First-principles data

| Crystal | Symmetry | Case | Method | Result |
|---|---|---|---|---|
| C9H7As3 | P-1 | at 2 GPa | CAM-B3LYP | calculated smallest direct gap 3.752 eV |
| CoPtCu2Al4 | #99 | - | PBEsol+DMFT | calculated bandgap energy 0.00 eV |
| SrNi2P2 | #139 | -1.2% biaxial strain in the (110) plane | PBEsol+DMFT | largest local d moment surviving at long times in the paramagnet 0.057 μ_B; max. d-shell μ_inst 0.998 μ_B; mass enhancement factor 1.186 |
| Zr6AlGa2N3 | #12 | - | HSE06 | calculated bandgap energy 0.00 eV |